Calculated properties

Formula & Symmetry & System & Method & Remark & Result \\
\hline
Ge/Ce co-substituted Pca2₁ Hf$_{0.5}$Zr$_{0.5}$O$_2$ (Ge on 6.25% of cation sites, Ce on 6.25% of cation sites) & - & stress-free, one quasi-random Hf14Zr14Ge2Ce2O64 cell, single domain, axis 1 the long one and 3 along the polarization as counted from fluorite & r2SCAN+rVV10 & not checked against measurements & elastic tensor component C$_{44}$ 77 GPa; elastic tensor component C$_{55}$ 62 GPa; elastic tensor component C$_{66}$ 100 GPa \\
alpha-quartz SiO2 & P3221 & Sn on Si's site next to interstitial F, in its lowest form at each charge & HSE & not checked against measurements & ε(−1/0) − E$_v$ 1.60 eV; pressure dependence of the (0/-1) level above E$_V$, d(E$_T$ − E$_V$)/dP 46 meV/GPa; pressure coefficient of E$_C$ − ε(0/-1) 59 meV/GPa \\
homogeneous gas-phase protolytic reaction between SiH$_2$I$_2$ and H$_2$O$_2$ producing SiH$_2$IOOH and HI & - & - & transition-state theory with Eckart tunneling on PW6B95-D3(BJ)//ωB97X-D3(BJ) & the same calculation in ωB97M-V missed its lab check on rates; part of the path wasn't followed, so the barrier may be higher & log10 rate constant (cm3 molecule-1 s-1, 100 °C, high-P limit) -22.5; log10 rate constant (cm3 molecule-1 s-1, 200 °C, high-P limit) -20.7; log10 rate constant (cm3 molecule-1 s-1, 300 °C, high-P limit) -19.5; log10 rate constant (cm3 molecule-1 s-1, 400 °C, high-P limit) -18.6 \\
Al2O3 on Ge(001) & - & O atom (bonded to 1 Al at 1.86 Å and 2 Ge at 1.91 to 1.93 Å; 4.2 Å from the defect's centre; 0.6 Å into the amorphous Al2O3 from the interface) at a Ge dangling bond (backed by three Ge) with N in place of the Ge (charge -2; 1.2 Å into the Ge from the interface) in a stack & HSE06 ΔSCF & atoms' shifts narrowly missed their lab check; one small model of the interface & ΔBE(O 1s) vs. the interior mean of defect-free amorphous Al$_2$O$_3$ 0.19 eV \\
Si(OSiH$_3$)$_2$(SiH$_3$)-H + H$_2$SO$_5$ reaction in water oxidizing the Si-H bond (cluster model of silicon's native oxide) & - & 3 further explicit waters, etchant at 1 mol/L, its parts already together, multistep oxidation & PBE0-D3(BJ)/SMD//B3LYP-D4 & this method missed its lab check; the change with temperature is unreliable & common logarithm of the transition-state theory (TST) rate per bond per second with 1 molar pre-associated etchant at 80 °C -3.9; common logarithm of the transition-state theory (TST) rate per bond per second with 1 molar pre-associated etchant at 130 °C -3.1 \\
the gas-phase abstraction Zn(C2H5)2 + CH3 → Zn(C2H4)(C2H5) + CH4 & - & - & transition-state theory with Eckart tunneling on PW6B95-D3(BJ)//ωB97X-D3(BJ) & - & log10 rate constant (cm3 molecule-1 s-1, 100 °C, high-P limit) -16.5; log10 rate constant (cm3 molecule-1 s-1, 200 °C, high-P limit) -15.8; log10 rate constant (cm3 molecule-1 s-1, 300 °C, high-P limit) -15.3; log10 rate constant (cm3 molecule-1 s-1, 400 °C, high-P limit) -14.9 \\
amorphous Ga-Zn-O with Ga:Zn = 1:1 & - & O atom (bonded to 4 Zn; 2.69 Å from the defect) at interstitial H (charge -1; as H on metal; nearest metals Zn at 1.7 Å, Ga at 1.8 Å, Zn at 2.6 Å, Ga at 2.7 Å and Zn at 2.7 Å) & r²SCAN & such values missed their lab check; a learned potential made the glass; usually not the lowest form at this charge & ¹⁷O QCC (C_Q) -3.18 MHz; η (EFG) 0.77 \\
fully oxygen-covered TiN(111), with the O adatoms extending the N sublattice and a third of them carrying H & - & C atom (in C2H6In; bonded to 3 H and In; one of 2 alike) of the adsorbed product of the step O-H* + InMe3 → O-InMe2* + CH4, coverage 1.08 per nm² & r2SCAN on r2SCAN+rVV10 geometries & an idealized termination; the product may have lower forms; the hole is probably overscreened in this small cell & final-state partial charge on C from Bader analysis, including the charge of the core hole -1.22 e; adsorbate's uptake of Bader electrons in response to core ionisation (overstates the charge transfer) 0.46 \\
Sn on Ga's site with added H near the interface of amorphous SiO2 on β-Ga2O3(-201) & - & 2.6 Å into the β-Ga2O3 from interface 1 & TASK & one site in one model; includes a wider rearrangement of the stack; the same calculation in HSE06 missed its lab check & ε(+2/0) − E$_{VBM}$(β-Ga$_2$O$_3$) 3.05 eV \\
amorphous Ga-Zn-O with Ga:Zn = 2:1 & - & O atom (bonded to 1 Ga and 2 Zn; 3.33 Å from the defect) at interstitial H (charge +1; as a hydroxyl; nearest metals Ga at 2.3 Å, Ga at 2.5 Å, Ga at 2.5 Å, Ga at 2.7 Å and Zn at 2.8 Å) & LAK on r2SCAN geometries & such values missed their lab check; a learned potential made the glass; includes a lasting rearrangement of the glass & ¹⁷O QCC (C_Q) 5.07 MHz \\
Ir(111) with 0.25 ML of O in fcc hollows, (2×2) & - & band of the symmetric C-H stretch of CH3 bonded to Pt (3 modes per cell) at the reacting site after the step Pt(MeCp)Me3 → C9H15Pt* + H* (Pt(MeCp)Me3 dissociates at a C-H bond of the ring's methyl), 1.0 nm² cell & rev-vdW-DF2 & such values missed their lab check in r2SCAN+rVV10; the product may have lower forms & intensity-weighted mean harmonic frequency 2947 1/cm \\
individual Sc atom on a free-standing 1H-MoSe$_2$ monolayer in which O occupies one Se site of the upper Se plane & - & where it lands from above, in a periodic sheet of 81 atoms & r2SCAN+rVV10 & - & E$_{HOMO}$ vs. vacuum level on the side with the atom -4.04 eV; E$_{LUMO}$ − E$_{vac}$ (atom side) -3.76 eV \\